SevenNet-0 (machine-learned potential) predicts that rhombohedral VNbMoP3 (R3) (ε_biax = +0.8% in the (0001) plane) (remark: without LO-TO splitting) has an ω_max(Γ) of 326 cm-1.
HSE06 predicts that trigonal MnSeF (P3m1) (applied [11-20]–[1-100] shear of +2.25%) has a theoretical VBM–CBM gap of 0.00 eV.
r2SCAN gives hexagonal NaAgLiSb (P6_3mc) (ε_biax = -0.5% in the (0001) plane) a lattice parameter a of 4.784 Å, a c of 8.804 Å, a ρ_calc of 4.941 g cm⁻³, a mean nearest-neighbor separation of 2.859 Å, a shortest Na nearest-neighbour distance of 2.904 Å and a distance from Na to its farthest first-shell neighbor of 3.675 Å.
PBEsol gives tetragonal SrMnIrP2 (I-4m2) (remark: without LO-TO splitting) an ω_max(Γ) of 405 cm-1.
r2SCAN gives orthorhombic AlB2N3 (Imm2) (ε_biax = +2% in the (010) plane) a volume of 7.5 Å3/atom.
HSE06 predicts that tetragonal AuZn2Al (I-4m2) (constrained to the CuZn2Al lattice) has a theoretical VBM–CBM gap of 0.00 eV.
LDA gives cubic ZrRuAl2 (F-43m) a single-crystal elastic constant C44 of 97.42 GPa and a Poisson's ratio (Hill) of 0.380.
PET-OMAD-S (machine-learned potential) gives tetragonal ScGaN2 (P4/nmm) a volume of 10.4 Å3/atom.
HISS gives triclinic RbLi2BiBr3Cl3 (P1) (+1% biaxial strain in (100), no Poisson relaxation) a theoretical minimum direct band gap of 4.855 eV.
HSE06 gives TaMoW2 (Fm-3m) (remark: doubtful) a mean carrier speed at the Fermi energy of 9.462 10⁵ m/s.
LDA gives rhombohedral CaMgTe2 (R-3m) (remark: without LO-TO splitting) an ω_max(Γ) of 252 cm-1.
LDA predicts that KAuS2 (Pmmm) has a formation energy per atom of -0.64 eV per atom.
r2SCAN predicts that trigonal CV2 (P-3m1) has a ρ0λ along c of 20.02 10⁻¹⁶ Ω m².
PET-OMat-S (machine-learned potential) gives hexagonal Nb2AuC (P6_3/mmc) (remark: without LO-TO splitting) an ω_max(Γ) of 640 cm-1.
r2SCAN gives RhCuAl6 (Fm-3m) (remark: doubtful) a density of states within about 0.2 eV of the Fermi energy of 0.370 states/eV per atom.
WC gives rhombohedral TiSiC2 (R3m) (at a pressure of 3 GPa) a theoretical minimum direct band gap of 1.354 eV.
r2SCAN gives tetragonal Hf5Co3 (P4/mmm) a formation energy per atom of -0.28 eV per atom.
r2SCAN gives rhombohedral LiCuHfBr6 (R3) a volume of 28.2 Å3/atom.
PBEsol gives TaIr4Al5 (P4/mmm) a lowest q = 0 optical phonon frequency ν_opt (minus sign if imaginary) of 63.56 cm-1.
BLYP+D3 predicts that orthorhombic Ag2GaAlO4 (Pmma) has a theoretical VBM–CBM gap of 1.01 eV.
PET-MAD-S 1.6 (machine-learned potential) gives tetragonal BeHgSi2P4 (I-4) a formation energy per atom of -0.26 eV per atom.
r2SCAN predicts that monoclinic Ca4Mg2BiAsSb2 (Pm) (remark: without LO-TO splitting) has an ω_max(Γ) of 296 cm-1.
optB88-vdW predicts that L12 VPt3 has a lowest q = 0 optical phonon frequency ν_opt (minus sign if imaginary) of 104.1 cm-1.
HSE06 predicts that orthorhombic HfReB2 (Amm2) (remark: doubtful: it includes the strain energy of another functional's geometry) has a formation energy per atom of -0.62 eV per atom.
vdW-DF-C09 predicts that tetragonal TiCd2 (P4/nmm) (constrained to the TiAg2 lattice) has a density of states within about 0.2 eV of the Fermi energy of 0.633 states/eV per atom.
HSE03 predicts that orthorhombic HfTiNi2W2 (Imm2) has a lowest q = 0 optical phonon frequency ν_opt (minus sign if imaginary) of 36.23 cm-1.
CHGNet 0.3.0 (machine-learned potential) predicts that orthorhombic BaSi6N8O (Imm2) (ε_biax = -3.6% in the (001) plane) has a volume of 11.6 Å3/atom.
HSE06 predicts that monoclinic BaSrTiSeS3 (P2_1) (remark: doubtful: two programs disagree under PBEsol) has a volume of 28.4 Å3/atom.
PBEsol+DMFT predicts that orthorhombic Y2Pd4AlGa3 (Amm2) has a highest long-lived on-site d-electron moment in the paramagnetic (PM) phase of 0.021 μB, a max. instantaneous d moment of 0.744 μB and an effective mass enhancement of 1.010.
HSE06 predicts that Ta2Ti3Ge (R-3m) (on the lattice of Ta2V3Ge) has a theoretical VBM–CBM gap of 0.00 eV.
r2SCAN gives cubic Nb6RhPt (Pm-3) a B0 of 216 GPa.
PBEsol predicts that LaLi2InO4 (P-3m1) has a theoretical minimum direct band gap of 2.019 eV.